Computed values

[rev-vdW-DF2] AlN(10-10) surface with each top-layer Al capped by one NH2 and each top-layer N by one H, band of the Al-N stretch of NH2 bonded to Al (4 modes per cell) at the reacting site after the step N-H* + N-Hf(NH2)3* → (N)2Hf(NH2)2* + NH3 (earlier: HfCl4 binds at N-H and loses Cl as HCl, then NH3 replaces the grafted group's Cl with NH2, releasing HCl (three times)), 0.9 nm² cell (remark: the product may have lower forms): d_avg of the bonds involved in the stretching mode = 1.836 Å
[DFT (r2SCAN)] TiSi2 (Fddd), Ar trapped at a vacancy of Si, Ar next to 5 Ti and 9 Si, including the vacancy's formation, Ar taken from Ar gas, removed Si referred to the pure element (remark: not checked against measurements): solution energy without ZPE correction = 6.30 eV, ZPE-corrected solution energy = 6.34 eV
[optB88-vdW//rev-vdW-DF2] HCOOH* on Ir(111) at an acac precoverage of 1.9 nm⁻², 1.61 nm² cell, acac: acetylacetonate (remark: the same calculation in rev-vdW-DF2 missed its lab check on clean surfaces; the clean surface's cell may differ in width): adsorption energy penalty vs. the clean surface (positive = weaker binding) = -0.07 eV
[LAK on r²SCAN geometries] amorphous In-Ga oxide (In:Ga = 3:1), In atom (bonded to 5 O; 3.26 Å from the defect) at an O vacancy (charge 0; the missing O was bonded to 4 In; nearest metals In at 1.7 Å, In at 2.2 Å, In at 2.4 Å, In at 2.8 Å and In at 3.3 Å) (remark: such values missed their lab check, which had only other elements; a learned potential made the glass; it may ionize in a larger cell): ¹¹⁵In nuclear quadrupole coupling constant (C_Q) = 161 MHz
[DFT (r2SCAN)] amorphous In-Ga-Zn oxide (In:Ga:Zn = 3:1:2), O atom (bonded to 1 In and 2 Zn; 3.20 Å from the defect) at interstitial H (charge -1; as a hydroxyl; nearest metals Ga at 2.4 Å, Ga at 2.5 Å, In at 2.6 Å, In at 2.7 Å and Zn at 3.2 Å) (remark: such values missed their lab check; a learned potential made the glass; it may ionize in a larger cell; metals trap two of the electrons, and in HSE06 such forms are almost never as stable as charge +1): C_Q (e²qQ/h) of ¹⁷O = 2.42 MHz, ηQ = 0.58
[TASK] As vacancy near the heterointerface of In0.5Ga0.5P grown pseudomorphically on GaAs(001), 4.9 Å into the GaAs from interface 1, at a site bonded to 4 Ga (remark: one site in one model; shallow levels aren't counted; the defect moves or rebonds away from this site): equilibrium charge state with EF = E_VBM of GaAs = 1 e, favored charge state under n-type-limit conditions, EF = EC of GaAs = -3 e
[LC-ωPBE-D3(BJ)/SMD//B3LYP-D4] the aqueous cleavage of the Si-Si bond of SiH2F-SiH3 (a cluster model of silicon) by F⁻ with NH4⁺, 3 further explicit waters, etchant at 1 mol/L, its parts already together, associative path (remark: this method missed its lab check): overall free-energy barrier ΔG‡ (25 °C, largest climb from the reactants or any earlier minimum) = 80.6 kJ/mol, log10 of the pseudo-first-order Eyring rate constant per bond in s⁻¹ at 25 °C and 1 mol/L preassociated etchant = -1.3
[ωB97M-V/SMD//B3LYP-D4] HCl-induced splitting of In(OH)2(H2O)-NHIn(OH)2(H2O) (InN model cluster) at its In–N bond under aqueous conditions, 3 further explicit waters, etchant at 1 mol/L, its parts already together, a path on which the metal first binds the new group (remark: this method missed its lab check; the change with temperature is unreliable; the metal has fewer neighbors than in many solids, so may react far more easily than its film; the metal may hold too few waters; ωB97M-V's barriers on metals are below measured ones; forms with a further bridge, which can be much lower, were left out): overall free-energy barrier ΔG‡ (80 °C, largest climb from the reactants or any earlier minimum) = 61.9 kJ/mol, log10 of the pseudo-first-order Eyring rate constant per bond in s⁻¹ at 80 °C and 1 mol/L preassociated etchant = 3.7
[RPBE on r²SCAN geometries] HfB2 (P6/mmm), Ti migration by the interstitial mechanism (remark: not checked against measurements): Em in the (001) plane = 1.07 eV, migration barrier in all three dimensions = 1.20 eV, energy cost of the true interstitial over the most stable form, where it replaces a host atom on its site = 0.37 eV, migration barrier for purely interstitial diffusion, without occupying a host lattice site = 0.71 eV
[DD-PBE0 on HSE06 geometries] monoclinic HfO2 (P2_1/c), silver at the hafnium position (AgHf), charge 0, spin 1/2, about C1 symmetry, nucleus: Hf with 7 O at 2.04 to 2.26 Å, 2.1 Å from the atom with the most spin (remark: the isotropic part lacks core polarization): isotropic hyperfine coupling constant of ¹⁷⁷Hf = -19.0 MHz, ¹⁷⁷Hf dipolar HFC A_dip (A∥ = A_iso + 2A_dip) = -0.80 MHz
[hybrid DFT (HSE06)] ferroelectric LiTaO3 (R3c), silver at the lithium position (AgLi), with the pure elements as reservoirs (remark: not checked against measurements): formation energy with the Fermi level at midgap = 4.26 eV, favoured charge state with the Fermi energy at the middle of the band gap = 0.00 e, formation energy (charge +4, Fermi level at VBM) = -0.62 eV, formation energy (charge +3, Fermi level at VBM) = 0.15 eV, formation energy (charge +2, Fermi level at VBM) = 1.08 eV, formation energy (charge +1, Fermi level at VBM) = 2.60 eV
[r²SCAN+rVV10] Fe on Mo's site beside O on S's site in free-standing monolayer 2H-MoS2 (remark: such values missed their lab check): double acceptor level (−2/−1) above Ev = 2.21 eV, double acceptor level (−2/−1) below Ec = -0.44 eV, vacuum-aligned ε(-1/-2) = -3.95 eV
[PBEsol on r²SCAN geometries] V2AlC (P6_3/mmc), vacancy-mediated osmium diffusion, on Al's site, paired with a vacancy of Al (remark: not checked against measurements): solute–vacancy binding energy (positive = attractive) = -0.03 eV
[r²SCAN on HSE06 geometries] zinc-blende Si0.5Ge0.5 (F-43m), manganese at the silicon position (MnSi), an ordered alloy, charge -2, spin 5/2, about Td symmetry (remark: a mean over unlike nuclei or directions): total germanium spin population = 0.25 electrons, total manganese spin population = 4.47 electrons, total silicon spin population = 0.28 electrons
[HSE06 ΔSCF on r²SCAN geometries] beta-Ga2O3 (C2/m), S on O's site next to S on O's site, charge +2, on the O site with 3 Ga at 1.84 to 1.94 Å, atom: Ga with 3 O at 1.80 to 1.83 Å and 1 S at 2.27 Å, 2.3 Å from the defect (remark: such values missed their lab check, which had only other elements): Ga 2p core-level shift relative to the same site in the perfect crystal = 0.98 eV, Ga 2p core-level shift with respect to the site-averaged pristine bulk value = 1.02 eV
[DFT (r2SCAN)] amorphous indium-gallium oxide (1:5 In:Ga), O atom (bonded to 1 In and 2 Ga; 3.74 Å from the defect) at an O vacancy holding two H (charge 0; as two H on metals; the missing O was bonded to 1 In and 2 Ga; nearest metals Ga at 1.6 Å, Ga at 2.1 Å, In at 2.4 Å, Ga at 3.2 Å and Ga at 3.6 Å) (remark: not checked against measurements; a learned potential made the glass; with the core hole its sign may differ): initial-state chemical shift of the O 1s binding energy from its mean in the defect-free film = 0.01 eV, initial-state ΔBE(O 1s) vs. the same atom without the defect = -0.07 eV
[transition-state theory on RPBE with r²SCAN+rVV10's prefactor] adsorbed Au monomer on Cu(100) stretched biaxially by 3% (remark: not checked against measurements; the prefactor is assumed, and may be tenfold off): Γex per path for adatom exchange with a surface atom at 25 °C = 73 s⁻¹, Γex per path for adatom exchange with a surface atom at 100 °C = 9300 s⁻¹, Γex per path for adatom exchange with a surface atom at 250 °C = 2.3e+06 s⁻¹, Γex per path for adatom exchange with a surface atom at 400 °C = 4.9e+07 s⁻¹
[r²SCAN ΔSCF] 2H-WSe2 (P6_3/mmc), niobium at the tungsten position neighboring oxygen at the selenium position (NbW–OSe), 2H polytype, at the measured lattice, charge -1, atom: O with 2 W at 2.06 Å and 1 Nb at 2.11 Å, part of the defect (remark: such values missed their lab check): O 1s core-level binding energy shift relative to substitutional O on the Se site in charge state 0 = -0.66 eV, initial-state contribution to the O 1s core-level shift relative to substitutional O on the Se site in charge state 0 = -0.68 eV, core-hole screening contribution to the O 1s binding-energy shift with respect to substitutional O_Se with charge 0 = 0.02 eV
[DFT-PBEsol] Co (Fm-3m), in tension along [110], other stresses relaxed: strain energy at 1% tensile strain = 1.1 meV per atom, strain energy at 2.5% tensile strain = 6.0 meV per atom, strain energy at 5% tensile strain = 20.8 meV per atom
[r²SCAN+rVV10] a-SiO2 with 4.1 surface OH sites per nm², band of the antisymmetric Si-O stretch of O bonded to two Si (the higher in wavenumber of 2 such; one mode per cell) at the reacting site after the step O-H* + O-Si(nPr)Cl2* → (O)2Si(nPr)Cl* + HCl (earlier: Si(nPr)Cl3 binds at O-H and loses Cl as HCl), 1.5 nm² cell (remark: not checked against measurements; one small patch, and a learned potential made the glass; the product may have lower forms): infrared band strength per cell for out-of-plane polarisation = 330 km/mol
[rev-vdW-DF2] (CH3)3CNH2 on the (110) surface of molybdenum precovered with 3.6 N(CH3)2 species per nm², 1.12 nm² cell (remark: the layer rearranges into a higher form than its reference, and a lower one may exist): net charge of the adsorbed species by Bader analysis = -0.02 e, Δφ on adsorption = -0.36 eV, maximum harmonic vibrational wavenumber of the adsorbate = 3345 1/cm
[r²SCAN+rVV10] slab model of the orthorhombic Pca21 ZrO2 (101) surface (free-standing, 8 cation layers), polar axis c, with 1 H2O taken up on each face per 37 Å² cell (remark: not checked against measurements; includes the effect of the field from its faces' net charge; it may have no barrier to the lower form; only metastable): surface excess stress per side of the slab, parallel to the 5.06 Å cell axis (negative if compressive) = -2.88 N/m, excess stress per surface transverse to the 5.06 Å cell edge (positive values tensile) = 0.85 N/m, magnitude of the shear component of the excess stress per face along the 5.06 Å axis = 0.78 N/m
[hybrid DFT (HSE06)] interstitial H near the interface of Si3N4 on the polar faces of Al0.25Ga0.75N, 0.1 Å into the amorphous Si3N4 from interface 2, the N face, (000-1), of Al0.25Ga0.75N against Si3N4, bonded to 1 N at charge +1, bonded to 1 Si at charge -1 (remark: one site in one model; includes a wider rearrangement of the stack; the H stays a proton, with its electrons on the stack's own atoms; its depth differs with its charge; this method missed its lab check): effective U for charge state 0 = -3.26 eV
[hybrid DFT (HSE06)] anatase TiO2 (I4_1/amd), nitrogen at the oxygen position neighboring nitrogen at the oxygen position (NO–NO), charge -1, spin 1/2, about C1 symmetry, nucleus: Ti with 2 N at 1.87 to 1.96 Å and 4 O at 1.96 to 2.04 Å, 1.96 Å from the atom with the most spin (remark: this charge is never the stable one): smallest-magnitude principal value of the ⁴⁷Ti hyperfine tensor = 2.37 MHz, ⁴⁷Ti hyperfine matrix eigenvalue with the second-largest absolute value = 3.37 MHz, largest-magnitude principal value of the ⁴⁷Ti hyperfine tensor = 3.61 MHz, core contribution to A_iso(⁴⁷Ti) = -2.90 MHz
[LDA on r²SCAN+rVV10 geometries] isolated ZnO(0001) slab of 6 cation planes built from the P6_3mc wurtzite phase, 2×2 cell, with 2 × (F⁻ added on the positive face and H⁺ added on the negative face) per 36 Å² cell (remark: not checked against measurements; the bare film is only metastable): energy of reaction of the pristine film with HF, per charge pair formed on its faces (negative if exothermic) = -2.917 eV
[DFT (r2SCAN)] sapphire (Al2O3), carbon at the oxygen position neighboring gallium at the aluminum position (CO–GaAl), in its lowest form at each charge (remark: the supercell may bias an open shell's anisotropy; not checked against measurements): change in formation energy per unit tensile biaxial strain in the (001) plane for charge state -1 with the Fermi level at the valence band maximum = -342 meV/%, rate of change of the formation energy with uniaxial-stress tensile strain along [100], q = -1, Fermi energy at the valence band edge, lowest value over orientations = -142 meV/%, formation energy change per unit tensile strain under [100] uniaxial stress, highest value over orientations, q = -1, EF at the valence band maximum = -100 meV/%
[PBEsol ΔSCF on r²SCAN geometries] 4H-SiC, magnesium at the silicon position neighboring a vacant carbon site (MgSi–VC), 4H polytype, charge 0, on the C site with 4 Si at 1.88 to 1.90 Å and the Si site with 4 C at 1.88 to 1.89 Å, atom: Mg with 3 C at 2.08 to 2.10 Å, part of the defect (remark: such values missed their lab check, which had only other elements; the frozen core may make Mg's shifts 10 to 20% too large): Mg 2p core-level binding energy shift relative to substitutional Mg on the Si site in charge state -2 = 1.61 eV
[PBEsol on r²SCAN geometries] HfC (Fm-3m), vacancy-mediated tin diffusion, on Hf's site, paired with a vacancy of Hf (remark: the same calculation in r2SCAN missed its lab check; a lower resting form isn't counted; a lower path may be missing): diffusion activation energy at constant vacancy concentration = 4.18 eV
[PBEsol on HSE06 geometries] wurtzite GaN, calcium at the gallium position (CaGa), charge +1, spin 1, about Cs symmetry, nucleus: Ga with 4 N at 1.93 to 1.95 Å, 4.68 Å from the atom with the most spin, mean of 2 alike: integrated spin magnetization in the atom's Voronoi volume = 0.003 electrons
[hybrid DFT (HSE06)] GaAl3P4 (P-43m), Si on P's site, an ordered alloy (remark: not checked against measurements): donor level (0/+1) above Ev = 0.18 eV, donor level (0/+1) below Ec = 2.13 eV, acceptor level (−1/0) above Ev = 0.64 eV, acceptor level (−1/0) below Ec = 1.66 eV
[HSE06 on r²SCAN geometries] amorphous gallium-zinc oxide (2:1 Ga:Zn), O atom (bonded to 2 Ga and 1 Zn at 1.86 to 2.12 Å), defect-free, quenched sample 7 (remark: such values missed their lab check; a learned potential made the glass): C_Q (e²qQ/h) of ¹⁷O = 4.50 MHz
[HSE06 + one-dimensional multiphonon theory] MgO (Fm-3m), vanadium at the magnesium position, net spin 2 μB at charge +1 and 3 μB at charge 0 (remark: other routes probably dominate; such values missed their lab check badly, and real capture can be far faster): direct non-radiative multiphonon capture cross-section for electrons at 300 K, defect initially in charge state +1 = 1.8e-20 cm², direct non-radiative multiphonon capture cross-section for electrons at 150 K, defect initially in charge state +1 = 2.4e-20 cm², direct non-radiative multiphonon capture cross-section for electrons at 450 K, defect initially in charge state +1 = 2.6e-20 cm², direct multiphonon electron capture coefficient at 300 K for the defect in charge state +1 = 3.5e-13 cm³/s, activation energy of the electron capture cross-section near 300 K, charge state +1 = 0.01 eV